Simulation summary

| formula | space group | method | remark | energy of mixing from BaSrGa2Al2 and BaSrIn2Al2 in the P4mm structure [meV/atom] |
|---|---|---|---|---|
| Al₂GaInSrBa | Imm2 | r2SCAN+D3(BJ)+SOC | doubtful: it includes the strain energy of another functional's geometry | 6.656 |